Computed values

Within r2SCAN, the AsMo2S2 (110) surface (P21/m) (11.2 Å thick layer) (remark: doubtful: the cell's symmetry or starting geometry may have kept it from a lower structure) is found to have a specific surface energy of 1.68 J/m2. the H6Mg2Ru (111) surface (Fm-3m) (7.6 Å thick layer) was studied in r2SCAN, where its specific surface energy equals 0.54 J/m2. Within HSE06, the Al3As4In (11-20) surface (P3m1) (8.2 Å thick layer) is found to have a specific surface energy of 0.61 J/m2. Within PET-OMat-S (machine-learned potential), the Al8Ru (100) surface (I4/mmm) (12.6 Å thick layer) is found to have a specific surface energy of 0.96 J/m2. Within LDA, the (101) surface of Ti3Ru2 (P4/mmm) (11.9 Å film) (remark: doubtful: it includes the strain energy of another functional's geometry) is found to have a specific surface energy of 3.21 J/m2. Within r2SCAN, the (100) surface of IrCu3 (P4/nmm) (8.0 Å film) is found to have a specific surface energy of 2.10 J/m2. Within SevenNet-l3i5 (machine-learned potential), the (11-20) surface of CaTlSbCl6 (P312) (14.0 Å film) is found to have a specific surface energy of 0.13 J/m2. the B20 nickel monosilicide (001) surface (11.2 Å thick layer) was studied in r2SCAN+rVV10 (remark: doubtful: it includes the strain energy of another functional's geometry), where its specific surface energy equals 1.18 J/m2.